Simulation summary

At the DFT (r2SCAN) level, Ru diffusion along the Σ5 (310)[001] symmetric tilt grain boundary in bcc Mo (remark: this method missed its lab check) shows a segregation energy from its most stable site in bulk Mo (negative if bound) of -0.68 eV.